Calculated properties

Compound  System  Theory  Remark  Result
adsorbed Ag monomer on Cu(100) stretched biaxially by 3%  -  PBEsol  not checked against measurements  Ed (hopping, easiest direction) 0.506 eV; E_exch, barrier for swapping with a top-layer atom 0.814 eV
•Si≡O3 defect near the interface of SiO2 on Si-strained Si0.75Ge0.25(110)  4.3 Å into the amorphous SiO2 from interface 2, total charge 0, reaction: Si-H + H′2 → Si-H′ + HH′  HSE06  one path at one site in one model; this method missed its lab check  ETS − EIS 2.56 eV; reverse energy barrier 2.45 eV; energy change of the reaction (products minus reactants) 0.11 eV